r2SCAN+rVV10 run on galena (PbS), Mg at an interstitial site (Mg_i) finished: Bader charge of the Mg atom (defect charge +2) = 1.66 e